First-principles data

We ran rev-vdW-DF2 on the In-Pd-Sn-Pb compound In4Pd6SnPb [#12] and found that its density of states within about 0.4 eV of the Fermi level is 0.327 states/eV per atom.
When VRh [P4/mmm] is calculated with r2SCAN meta-GGA, the density of states within about 0.2 eV of the Fermi level is 1.046 states/eV per atom, the mean Fermi velocity is 4.511 10⁵ m/s, the shear modulus (Hill average) is 98.12 GPa, the Young's modulus (Hill average) is 260.8 GPa, the elastic constant C11 is 435.7 GPa and the elastic constant C12 is 127.7 GPa.
When the vanadium gallium germanide VGaGe [#151] is calculated with PET-OMat-S (machine-learned potential) (remark: without LO-TO splitting), the top optical phonon is 295 cm⁻¹.
We ran BEEF-vdW on Ta8SeS3 [#107] and found that its volume is 18.5 Å³ per atom.
When Zn2GeSiN4 [I-4] is calculated with PBEsol+D3, the theoretical band gap is 2.54 eV.
We ran GAM on Cu2HgGeSe2Te2 [#38] (+3.6% uniaxial strain along [100]) and found that its volume is 29.2 Å³ per atom.
When the silver lead arsenide AgPb2As3 [#9] is calculated with PET-OMat-S (machine-learned potential), the volume is 30.9 Å³ per atom.
We ran WC on the V-Al compound V3Al [#223] (+0.5% biaxial strain in the (001) plane) and found that its density of states within about 0.2 eV of the Fermi level is 1.829 states/eV per atom.
We ran TASK on In2PbMnCl6 [R-3] and found that its theoretical band gap is 3.69 eV.
When Ga3AlN3Sb [#6] is calculated with optPBE-vdW, the density of states within about 0.2 eV of the Fermi level is 0.180 states/eV per atom.
We ran r2SCAN meta-GGA on BaMnAs2O8 [#12] and found that its net moment is 0.25 μB per atom.
We ran DFT (PBEsol) on PbTaNbV2O11 [#160] (-2% biaxial strain in the (0001) plane) and found that its energy relative to the unstrained cell is 7.671 meV/atom and its mean in-plane stress, positive in tension is -3.944 GPa.
We ran r2SCAN meta-GGA on Sr3FeNb2O9 [P-3m1] and found that its volume is 12.8 Å³ per atom.
We ran B1WC on the barium zinc selenide Ba3ZnSe4 [#167] and found that its theoretical band gap is 2.71 eV.
We ran r2SCAN meta-GGA on the Pt-Au-Sn compound Pt9AuSn2 [#123] (+3% biaxial strain in the (001) plane, other dimensions held) and found that its density of states within about 0.4 eV of the Fermi level is 0.821 states/eV per atom, its energy relative to the unstrained cell is 38.97 meV/atom and its mean in-plane stress, positive in tension is 11.81 GPa.
When CuGaBr4 [I-4] is calculated with DFT (PBEsol), the bulk modulus is 9 GPa.
When Sn7SSe5Te [#160] is calculated with r2SCAN meta-GGA, the density is 5.984 g/cm³, the mean distance to the nearest neighbour is 2.995 Å, the lattice constant a is 4.272 Å, the lattice constant c is 72.97 Å and the mean distance from the Sn site to its 6 nearest neighbours is 3.018 Å.
We ran HISS on C14H12F12I2N2 [#2] (at 4 GPa) and found that its theoretical band gap is 5.55 eV.
We ran DFT-LDA on YAg2Al2 [I4/mmm] and found that its volume is 19.1 Å³ per atom.
We ran PET-OMat-S (machine-learned potential) on the lead cadmium tin telluride PbCdSn2Te4 [#74] and found that its volume is 32.5 Å³ per atom.
We ran r2SCAN meta-GGA on Al7P2As3N2 [#160] and found that its density is 3.254 g/cm³, its mean distance to the nearest neighbour is 2.200 Å, its lattice constant a is 3.722 Å, its lattice constant c is 64.25 Å and its mean distance from the N site to its 4 nearest neighbours is 2.124 Å.
We ran MACE-MPA-0 (machine-learned potential) on Ge8S5SeTe2 [P2/m] (remark: without LO-TO splitting) and found that its top optical phonon is 215 cm⁻¹.
We ran r2SCAN+rVV10 on the hafnium titanium tin sulfide HfTiSnS6 [#156] and found that its lattice constant a is 3.575 Å, its lattice constant c is 17.54 Å, its density is 4.597 g/cm³ and its mean distance to the nearest neighbour is 2.512 Å.
When C2H4N2NiSe4 [#14] (on the lattice of C2H4N2NiS4) is calculated with HSE06 hybrid DFT, the mean electron mass is 1.24 electron masses.